Within PBE, delta-WN [P-6m2] (at 16 GPa) is found to have a (V − V_0)/V_0 of -3.852 %. Within PBEsol, a sheet of GaSe is found to have a computed E_g^dir of 2.216 eV. Within PET-MAD-S 1.6 (machine-learned potential), GaAlP2 [R3m] (-0.75% biaxial strain in the (11-20) plane) is found to have an average volume per atom of 20.2 Å³/atom. Cd3HgTe4 [Cm] was studied in PBE, where its computed bandgap energy equals 0.33 eV. As measured, Cd0.75Hg0.25Te (alloy, F-43m) has an optical gap of 1.03 eV (film, electrodeposited, annealed at 300 C, optical absorption). Within LDA, cubic RuSi [F4̄3m] (remark: doubtful: it includes the strain energy of another functional's geometry) is found to have an energy relative to the P213 phase of 1067 meV per atom. CSi11 [P3m1] was studied in r2SCAN, where its crystallographic density D_x equals 2.404 g cm⁻³, its average nearest-neighbor distance equals 2.237 angstrom, its unit-cell parameter a equals 3.716 angstrom, its c-axis length equals 18.54 angstrom and its avg. NN distance at the C site (4 neighbors) equals 2.147 angstrom. Within MACE-MPA-0 (machine-learned potential), rhombohedral ordered Cd₀.₂Zn₀.₈Se₀.₂Te₀.₈ [R3̄m] is found to have an average volume per atom of 23.9 Å³/atom. Within PBEsol, Pt2Ag2AlAs [P4mm] (-0.5% biaxial strain in the (100) plane) is found to have an average DOS within approximately ±0.2 eV of the Fermi level of 0.547 states/eV per atom, a strain energy of 0.266 meV per atom and a ⟨σ_∥⟩ (tension positive) of -0.498 GPa.